Computed values

[r²SCAN] La3Ru2Ga9 (Immm): states at the Fermi level per eV per atom of its element (La 5d) = 0.26, states at the Fermi level per eV per atom of its element (La 4f) = 0.064, states at the Fermi level per eV per atom of its element (Ru 4d) = 0.53, states at the Fermi level per eV per atom of its element (Ga 4s) = 0.014, states at the Fermi level per eV per atom of its element (Ga 4p) = 0.14
[r²SCAN] Sc2Mn3Fe (Cmcm): states at the Fermi level per eV per atom of its element (Sc 3d) = 0.47, states at the Fermi level per eV per atom of its element (Mn 3d) = 0.41, states at the Fermi level per eV per atom of its element (Fe 3d) = 0.44
[r²SCAN] TaVB4 (P6/mmm): states at the Fermi level per eV per atom of its element (Ta 5d) = 0.47, states at the Fermi level per eV per atom of its element (V 3d) = 1.22, states at the Fermi level per eV per atom of its element (B 2p) = 0.096
[r²SCAN] SrPd3AuIn (P-6m2): states at the Fermi level per eV per atom of its element (Sr 4d) = 0.25, states at the Fermi level per eV per atom of its element (Pd 4d) = 0.18, states at the Fermi level per eV per atom of its element (Au 5d) = 0.083, states at the Fermi level per eV per atom of its element (In 5s) = 0.063, states at the Fermi level per eV per atom of its element (In 5p) = 0.49
[r²SCAN] Ti2Fe2Ir2InGa (P-4m2): states at the Fermi level per eV per atom of its element (Ga 4p) = 0.16
[r2SCAN+rVV10] Ba6AsP2 (C2/m): states at the Fermi level per eV per atom of its element (Ba 5d) = 0.073, states at the Fermi level per eV per atom of its element (As 4s) = 0.011, states at the Fermi level per eV per atom of its element (As 4p) = 0.027, states at the Fermi level per eV per atom of its element (P 3p) = 0.024
[r²SCAN] K3Pd2H4 (Cmcm): states at the Fermi level per eV per atom of its element (Pd 4d) = 0.11, states at the Fermi level per eV per atom of its element (H 1s) = 0.075
[r²SCAN] Y2MgZrN (P4/mmm): states at the Fermi level per eV per atom of its element (Y 4d) = 0.75, states at the Fermi level per eV per atom of its element (Zr 4d) = 1.10, states at the Fermi level per eV per atom of its element (N 2p) = 0.046
[r²SCAN] Zr3PtAl3Si2 (P-62m): states at the Fermi level per eV per atom of its element (Zr 4d) = 1.25, states at the Fermi level per eV per atom of its element (Pt 5d) = 0.34, states at the Fermi level per eV per atom of its element (Al 3p) = 0.23, states at the Fermi level per eV per atom of its element (Si 3p) = 0.15
[r²SCAN] Sr2Ga3Ge4 (Cmce): states at the Fermi level per eV per atom of its element (Sr 4d) = 0.20, states at the Fermi level per eV per atom of its element (Ga 4s) = 0.052, states at the Fermi level per eV per atom of its element (Ga 4p) = 0.11, states at the Fermi level per eV per atom of its element (Ge 4s) = 0.044, states at the Fermi level per eV per atom of its element (Ge 4p) = 0.44
[r²SCAN] Sr3Zn4Ge2 (C2/m): states at the Fermi level per eV per atom of its element (Sr 4d) = 0.62, states at the Fermi level per eV per atom of its element (Zn 3d) = 0.007, states at the Fermi level per eV per atom of its element (Ge 4s) = 0.012, states at the Fermi level per eV per atom of its element (Ge 4p) = 0.29
[r²SCAN] Ag2Al3 (R-3m): states at the Fermi level per eV per atom of its element (Ag 4d) = 0.056, states at the Fermi level per eV per atom of its element (Al 3p) = 0.21
[r²SCAN] FeNi4Zn (C2/m): states at the Fermi level per eV per atom of its element (Fe 3d) = 0.58, states at the Fermi level per eV per atom of its element (Ni 3d) = 0.99, states at the Fermi level per eV per atom of its element (Zn 3d) = 0.022
[r²SCAN] ZrTiCoIr (F-43m): states at the Fermi level per eV per atom of its element (Zr 4d) = 0.52, states at the Fermi level per eV per atom of its element (Ti 3d) = 1.04, states at the Fermi level per eV per atom of its element (Co 3d) = 0.19, states at the Fermi level per eV per atom of its element (Ir 5d) = 0.27
[r²SCAN] Y5Sc4Mg (P2/m): states at the Fermi level per eV per atom of its element (Y 4d) = 0.83, states at the Fermi level per eV per atom of its element (Sc 3d) = 0.85
[r²SCAN] Ni5InTe (P4/mmm): states at the Fermi level per eV per atom of its element (Ni 3d) = 0.62, states at the Fermi level per eV per atom of its element (In 5s) = 0.020, states at the Fermi level per eV per atom of its element (In 5p) = 0.30, states at the Fermi level per eV per atom of its element (Te 5s) = 0.056, states at the Fermi level per eV per atom of its element (Te 5p) = 0.31
[r²SCAN] Ni3AgO (Pm-3m): states at the Fermi level per eV per atom of its element (Ni 3d) = 0.70, states at the Fermi level per eV per atom of its element (Ag 4d) = 0.039, states at the Fermi level per eV per atom of its element (O 2p) = 0.12
[r²SCAN] Mo3S3Br (R-3): states at the Fermi level per eV per atom of its element (Mo 4d) = 0.99, states at the Fermi level per eV per atom of its element (S 3p) = 0.41, states at the Fermi level per eV per atom of its element (Br 4p) = 0.067
[r²SCAN] La2Ir2AsPO2 (P4mm): states at the Fermi level per eV per atom of its element (La 5d) = 0.16, states at the Fermi level per eV per atom of its element (La 4f) = 0.072, states at the Fermi level per eV per atom of its element (Ir 5d) = 0.33, states at the Fermi level per eV per atom of its element (As 4s) = 0.010, states at the Fermi level per eV per atom of its element (As 4p) = 0.39, states at the Fermi level per eV per atom of its element (P 3p) = 0.27
[r²SCAN] Ni5P2 (P63cm): states at the Fermi level per eV per atom of its element (Ni 3d) = 0.39, states at the Fermi level per eV per atom of its element (P 3p) = 0.22
[r²SCAN] Mg14AgIn (P4/mmm): states at the Fermi level per eV per atom of its element (Ag 4d) = 0.032, states at the Fermi level per eV per atom of its element (In 5s) = 0.057, states at the Fermi level per eV per atom of its element (In 5p) = 0.50
[r²SCAN] Mo2Mn4Zn3C3 (C2/c): states at the Fermi level per eV per atom of its element (Mo 4d) = 0.28, states at the Fermi level per eV per atom of its element (Mn 3d) = 0.19, states at the Fermi level per eV per atom of its element (Zn 3d) = 0.004, states at the Fermi level per eV per atom of its element (C 2p) = 0.036
[r²SCAN] TaFe4Al3 (P4/mmm): states at the Fermi level per eV per atom of its element (Ta 5d) = 0.18, states at the Fermi level per eV per atom of its element (Fe 3d) = 0.31, states at the Fermi level per eV per atom of its element (Al 3p) = 0.099
[r²SCAN] HfTi3C2S2 (P3m1): states at the Fermi level per eV per atom of its element (Hf 5d) = 0.20, states at the Fermi level per eV per atom of its element (Ti 3d) = 0.42, states at the Fermi level per eV per atom of its element (C 2p) = 0.024, states at the Fermi level per eV per atom of its element (S 3p) = 0.027